Simulation summary

We ran r²SCAN on IrB3 (space group P-6m2) and found that its a is 2.916 Å and its length of lattice vector c is 4.615 Å. We ran BEEF-vdW on FeRh4ZnSn2 (space group No. 123) and found that its N(E) within ~0.4 eV of EF is 0.613 states/eV per atom, its spin polarization near the Fermi level is -52.43 % and its highest spin magnetic moment among all atomic sites is 3.083 μ_B. We ran MACE-MPA-0 (machine-learned potential) on CoPt4Cu7 (space group P2/m) and found that its E_form is -0.09 eV/atom. We ran r²SCAN on silver-site hafnium (Hf_Ag) (4-fold site) in Ag6SiSO8 (space group No. 141) (on 1 of 12 sublattice sites) (remark: doubtful) and found that its net spin magnetic moment per cell is 0.333 μ_B and its highest spin magnetic moment among all atomic sites is 0.021 μ_B. We ran MACE-MPA-0 (machine-learned potential) on Zr2Ti4CrN7 (space group No. 139) (remark: not the ground state) and found that its elastic stiffness constant C44 is 79.97 GPa and its polycrystalline Poisson's ratio ν (Hill average) is 0.296. We ran GGA-PBEsol on nickel-site hafnium (Hf_Ni) in Cu3Au-type PtNi3 (on 1 of 24 sublattice sites) (remark: doubtful) and found that its ΔE_sub is -2.01 eV. When tellurium-site bismuth (Bi_Te) (4-fold site) in BaMgTe2O7 (space group No. 40) (on 1 of 12 sublattice sites) is calculated with AM05, the calculated maximum bandgap in the neighbourhood of the Fermi energy is 2.174 eV and the calculated HOMO-LUMO gap is 0.076 eV. We ran PET-OMAD-S (machine-learned potential) on the (10-11) face of Mo3N2 (space group No. 167) (8.3 Å thick film) and found that its surface energy σ is 2.18 J m⁻².